Computed values

With GGA-PBEsol, we obtain for orthorhombic Mo3Cu (Cmmm, orthorhombic) a bulk modulus of 242 GPa.

Calculations on Na2Li2BaP2 (R-3m) with SG4 yield a bulk modulus of 36 GPa.

With rVV10, we obtain for rhombohedral CaPS3 (R-3, rhombohedral) a bulk modulus of 27 GPa.

Calculations on rhombohedral NaGeP (R3m, rhombohedral) with LDA yield a bulk modulus of 46 GPa.

With PET-OMAD-S (machine-learned potential), we obtain for VRuAs (F-43m) a bulk modulus of 181 GPa.

Calculations on tetragonal Hf3Ag (P4/mmm, tetragonal) with HSE06 yield a bulk modulus of 107 GPa.

Calculations on Sc9HfZr2 (Immm) with MACE-MPA-0 (machine-learned potential) yield a bulk modulus of 55 GPa.

Calculations on trigonal SiGeBi2Se6 (P31m, trigonal) with HSE06+D3(BJ) yield a bulk modulus of 33 GPa.

Calculations on InCoCu2Sn8 (I4/mmm) with MACE-MPA-0 (machine-learned potential) yield a bulk modulus of 59 GPa.

Calculations on rhombohedral Sc2GeSb (R-3m, rhombohedral) with HSE06 yield a bulk modulus of 75 GPa.

With PET-OMat-S+D3(BJ) (machine-learned potential), we obtain for orthorhombic BeZnTe2 (Pmn21, orthorhombic) a bulk modulus of 54 GPa.

Calculations on tetragonal BaIn4GeSi2 (P4/mmm, tetragonal) with PET-OMat-S (machine-learned potential) (remark: doubtful: it relaxed to a cell whose proportions differ from the given one's by over 8%) yield a bulk modulus of 34 GPa.

Calculations on rhombohedral LiNbTeO6 (R3, rhombohedral) with GGA-PBEsol yield a bulk modulus of 111 GPa.

Calculations on rhombohedral SrMgTl2Cl6 (R-3, rhombohedral) with MACE-MPA-0 (machine-learned potential) yield a bulk modulus of 22 GPa.

Calculations on trigonal Mg2YAs2 (P-3m1, trigonal) with r²SCAN yield a bulk modulus of 71 GPa.

Calculations on tetragonal ScHfCu4 (P4/mmm, tetragonal) with GGA-PBEsol yield a bulk modulus of 132 GPa.

With HSE06, we obtain for MgLaScIn (F-43m) a bulk modulus of 53 GPa.

With PET-OMat-S (machine-learned potential), we obtain for rhombohedral Ca4SeTe3 (R3m, rhombohedral) a bulk modulus of 26 GPa.

With GGA-PBEsol, we obtain for orthorhombic CdSnAsSb (I212121, orthorhombic) a bulk modulus of 48 GPa.

With GGA-PBEsol, we obtain for tetragonal NaSr2SbO (P4/mmm, tetragonal) a bulk modulus of 50 GPa.

With MACE-MPA-0 (machine-learned potential), we obtain for In2SiGeO7 (Imma) a bulk modulus of 202 GPa.

With MACE-MPA-0 (machine-learned potential), we obtain for rhombohedral In4AlSb5 (R3m, rhombohedral) a bulk modulus of 42 GPa.

Calculations on TaPt6Al (P4/mmm) with GGA-PBEsol yield a bulk modulus of 268 GPa.

With EAM (force field), we obtain for monoclinic Ta2FeMo2Ni (C2/m, monoclinic) a bulk modulus of 187 GPa.

With HSE06, we obtain for PdGa2 (I4/mcm) a bulk modulus of 106 GPa.

Calculations on tetragonal Ba2RuZnN (P4/mmm, tetragonal) with GGA-PBEsol yield a bulk modulus of 63 GPa.

Calculations on cubic SrMg4Sc (F-43m, cubic) with GGA-PBEsol yield a bulk modulus of 36 GPa.

With GGA-PBEsol, we obtain for cubic KTl3Br4 (Pm-3m, cubic) a bulk modulus of 20 GPa.

Calculations on SrHfCu4Al2 (P-6m2) with GGA-PBEsol yield a bulk modulus of 78 GPa.

Calculations on orthorhombic InGa3Al2P6 (C222, orthorhombic) with PET-OMAD-S+D3(BJ) (machine-learned potential) yield a bulk modulus of 83 GPa.

Calculations on orthorhombic ZrNbW2N4 (Pmm2, orthorhombic) with GGA-PBEsol yield a bulk modulus of 349 GPa.

With GGA-PBEsol, we obtain for 2H-zinc selenide (at 1 GPa) a bulk modulus of 70 GPa. As measured, ZnSe (F-43m) at ambient pressure has a bulk modulus of 61.8 GPa.